{"compound": "adsorbate-free Ru (0001) facet", "system": "reacted HexSH (split into C6H13S (on Ru) and H (on Ru)), adsorption density 0.99 nm⁻²", "method": "r2SCAN on r2SCAN+rVV10 geometries", "remark": "other products may be lower", "work function after adsorption [eV]": 3.86}
{"compound": "adsorbate-free Mo (110) facet", "system": "reacted SiCl4 (split into ClSi (on Mo) and 3 × Cl (on Mo)), adsorption density 0.89 nm⁻²", "method": "r2SCAN on r2SCAN+rVV10 geometries", "remark": "other products may be lower", "work function after adsorption [eV]": 4.83}
{"compound": "clean RuAl(110)", "system": "reacted ZnEt2 (split into C2H5Zn (on Ru) and C2H5 (on Ru)), adsorption density 1.00 nm⁻²", "method": "r2SCAN on r2SCAN+rVV10 geometries", "remark": "other products may be lower", "work function after adsorption [eV]": 4.25}
{"compound": "clean Si-Co-Si trilayer-terminated CoSi2(111)", "system": "reacted SiHMe3 (split into C3H9Si (on Co) and H (on Co and Si)), adsorption density 0.91 nm⁻²", "method": "r2SCAN on r2SCAN+rVV10 geometries", "remark": "other products may be lower", "work function after adsorption [eV]": 4.89}
{"compound": "bare Ir(111)", "system": "reacted SiBr4 (split into Br2Si (on Ir) and 2 × Br (on Ir)), coverage 0.98 per nm²", "method": "r2SCAN on r2SCAN+rVV10 geometries", "remark": "other products may be lower", "work function after adsorption [eV]": 5.15}
{"compound": "adsorbate-free Cu (111) facet", "system": "reacted POCl3 (split into Cl2OP (on Cu) and Cl (on Cu)), adsorption density 1.14 nm⁻²", "method": "r2SCAN on r2SCAN+rVV10 geometries", "remark": "other products may be lower", "work function after adsorption [eV]": 5.20}
{"compound": "bare Rh(111)", "system": "intact adsorbed TiF4, coverage 1.01 per nm²", "method": "r2SCAN on r2SCAN+rVV10 geometries", "work function after adsorption [eV]": 5.79}
{"compound": "clean NiSi(010) surface (indexed in Pnma with b as the shortest axis)", "system": "intact adsorbed N2O, adsorption density 0.89 nm⁻²", "method": "r2SCAN on r2SCAN+rVV10 geometries", "remark": "the thin slab distorts; the surface is metastable, as it has a lower form; at best metastable, as a reacted form is lower; a bond of the surface opens", "work function after adsorption [eV]": 5.04}